[r²SCAN] CrMgO₄ (P-1): magnetization M = 0.00 μB/atom
[r2SCAN+rVV10] Ga₂LiSbSe₂ (P6₃mc): magnetization M = 0.00 μB/atom
[r2SCAN0] Ca₂Sr₄Ba₂CsH₅S₆ (I4/mmm): magnetization M = 0.00 μB/atom
[r2SCAN+rVV10] Nd3AsSe3 (R3c) (remark: 4f moments left out): magnetization M = 0.00 μB/atom
[HSE06+D3] TaCaO₂N (P2₁2₁2₁): magnetization M = 0.00 μB/atom
[r²SCAN] Sn₃Ca₇O₂ (Cmmm): magnetization M = 0.00 μB/atom
[r²SCAN] Al₄Zr₂Sc₂C₇ (P-3m1): magnetization M = 0.00 μB/atom
[r2SCANh] Zn₂Cd₃Mg₇As₈ (Pmm2): magnetization M = 0.00 μB/atom
[r²SCAN] Li2Mg2W2O9 (P3c1): magnetization M = 0.00 μB/atom
[HSE06+D3] GaNaCs₂As₂ (Ibam): magnetization M = 0.00 μB/atom
[HSE06+D3] ordered Mg₀.₅Zn₀.₅Te (I-42d): magnetization M = 0.00 μB/atom
[r2SCAN+U] Ni₂GeO₄ (Fd-3m): magnetization M = 0.00 μB/atom
[r²SCAN] Nb₆Li₃O₁₁ (P-3m1) (remark: the magnetic order is undecided): magnetization M = 0.15 μB/atom
[r²SCAN] InN: magnetization M = 0.00 μB/atom
[r²SCAN] W₃Se₅S (Cmc2₁): magnetization M = 0.00 μB/atom
[r²SCAN] Au2In3Sn (Pn-3m): magnetization M = 0.00 μB/atom
[r2SCAN+rVV10] K2Au2TiTe4 (P42/mcm): magnetization M = 0.00 μB/atom
[r²SCAN] CaTi5O11 (Pnma): magnetization M = 0.00 μB/atom
[r²SCAN] Sr2ThIr8PbGe6Si2 (P4/mmm): magnetization M = 0.00 μB/atom
[r2SCAN+U] HgCu₁₅LaSr₃₉O₆₄ (P1): magnetization M = 0.00 μB/atom
[r²SCAN] double perovskite TaLa₂NaO₆: magnetization M = 0.00 μB/atom
[r²SCAN] Al₄Ag₃Ta₄C₂ (Pm): magnetization M = 0.00 μB/atom
[r²SCAN] Pt₃Y₄Nd₃ (P6₃mc) (remark: 4f moments left out): magnetization M = 0.25 μB/atom
[r²SCAN] Y₅Si₃N₉ (Cmce): magnetization M = 0.00 μB/atom